DFT results

With PBEsol + Boltzmann transport with a constant relaxation time, we obtain for Ba3 Hg10 In1 (Immm, No. 71) (r2SCAN-relaxed structure, a < b < c) (remark: the same calculation in r2SCAN missed its lab check on Hall coefficients for a constant mean free path; a component's sign depends on the scattering that is assumed) an ordinary low-field Hall coefficient RH for B ∥ a at 295 K (negative for electrons) of 1.80 ×10⁻¹⁰ m³/C, a low-field ordinary Hall constant at 295 K for a field applied along the b direction (positive if hole-like) of -0.170 ×10⁻¹⁰ m³/C, a low-field ordinary RH (295 K, H ∥ c) of -8.50 ×10⁻¹⁰ m³/C and an orientation-averaged normal Hall coefficient at 295 K (low field, negative for n-type conduction) of -2.29 ×10⁻¹⁰ m³/C.
With PBE0-D3(BJ)//ωB97X-D3(BJ), we obtain for the gas-phase dissociative ionization e⁻ + Zr(OEt)3 → Zr(OEt)2 + OEt⁺ (rearranged) + 2 e⁻ (remark: not checked against measurements; a ground state's spin is unsure) a thermodynamic threshold energy at 0 K of 11.43 eV.
With RPBE, we obtain for C49 ZrSi2 (remark: not checked against measurements) a combined area of the spin-up and spin-down Fermi surfaces of 12.7 Å⁻², a ⟨vF⟩ of 6.32 ×10⁵ m/s and a DOS at EF of 0.230 states/(eV atom).
Calculations on gaseous SbCl2(NHMe)⁻ (doublet, anion of: dichloro(methylamido)antimony) with ωB97X-D3(BJ) yield a shortest center-to-ligand Sb-Cl distance of 2.583 Å, a maximum centre-to-ligand Sb–Cl distance of 2.639 Å, a distance between the antimony and nitrogen atoms of 2.026 Å, a θ(Cl–Sb–Cl) of 172 degrees, a min ∠Cl-Sb-N of 83 degrees and a largest Cl–Sb–N bond angle of 89 degrees.